First-principles data

According to DFT-r2SCAN, the (331) surface of IrSn2 (Fm-3m) has a work function of 4.53 eV.
According to r²SCAN+rVV10, against HSE06's band edges, H$_{\mathrm{i}}$ in orthorhombic SiS (Cmcm) has a defect's donor level, below the conduction-band bottom of 0.42 eV, a defect's acceptor level, above the valence-band top of 0.33 eV, a defect's deepest level, from the nearer band edge of 0.33 eV and a formation energy of interstitial H⁺ at the valence-band top of 1.48 eV.
At the r²SCAN+rVV10 level, K4MgBr6 (R-3c) shows a bulk modulus of 19 GPa.
According to DFT-r2SCAN, tetragonal SnPdBaS$_4$ (I4/mcm) has a density of 4.26 g/cm³, an energy above competing phases of -5 meV/atom and a cohesive energy of 4.12 eV/atom.
According to DFT-r2SCAN, trigonal Hf$_6$BaN$_8$ (P$\bar{3}$1m) has a bulk modulus of 112 GPa.
At the DFT (LDA) level, Hf12PbGe4C6Bi (P-6) shows a net magnetic moment of 0.00 μB/atom.
At the r²SCANh level, orthorhombic CdAg$_2$GeS$_4$ (Pna2$_1$) shows a volume of 23.0 Å³/atom.
At the r²SCAN+rVV10 level, monoclinic GaCa$_3$NaAs$_2$Te$_2$ (P2$_1$/c) shows a net magnetic moment of 0.00 μB/atom.
According to DFT-r2SCAN, Ir3GaAs2 (Pnma) has a bulk modulus of 184 GPa.
According to DFT-r2SCAN, cubic Pa$_2$Mg$_2$O$_7$ (Fd$\bar{3}$m) has a bulk modulus of 163 GPa.
At the RPBE level, the (10$\bar{1}$2) face of trigonal Zr$_2$LaN$_3$ (P$\bar{3}$m1) shows an adsorption energy of H by RPBE of -0.38 eV.
At the DFT-r2SCAN level, tetragonal Cu$_3$Nd$_4$Sb$_8$ (P$\bar{4}$2m) shows a bulk modulus of 71 GPa.
At the r²SCAN+rVV10 level, rhombohedral Ni$_6$LiI$_{12}$Br (R$\bar{3}$) shows a net magnetic moment of 0.00 μB/atom.
At the DFT-r2SCAN level, monoclinic Y$_2$Ca$_4$GeSe$_5$ (C2/m) shows a net magnetic moment of 0.00 μB/atom.
At the r²SCAN+rVV10 level, orthorhombic VAgK$_2$Se$_4$ (Fddd) shows a formation energy of -0.99 eV/atom.
At the DFT-r2SCAN level, orthorhombic FeAgS$_2$ (Pna2$_1$) shows a bulk modulus of 66 GPa.
At the DFT-r2SCAN level, orthorhombic TlLa$_2$ (Pnma) shows a volume of 33.3 Å³/atom.
At the PBE0 level, orthorhombic NdLaO$_3$ (Pna2$_1$) shows a volume of 16.6 Å³/atom.
According to DFT-r2SCAN, Mo6CTe8 (R-3) has a density of 7.01 g/cm³ and a cohesive energy of 4.22 eV/atom.
According to r²SCAN+rVV10, Bi3SbS6 (P21/m) has a volume of 25.3 Å³/atom.
According to DFT-r2SCAN, orthorhombic Zn$_2$La$_2$O$_5$ (Pnma) has a formation energy of -2.72 eV/atom.
At the r²SCAN+rVV10 level, rhombohedral SnPbGa$_{15}$Sb$_{15}$ (R3m) shows a formation energy of -0.17 eV/atom.
At the r²SCAN+U level, Sr39LaCu15CdO64 (P1) shows a formation energy of -2.32 eV/atom.
According to DFT-HSE06, monoclinic Si$_3$SbAs$_2$ (C2/m) has a calculated band gap of 1.47 eV.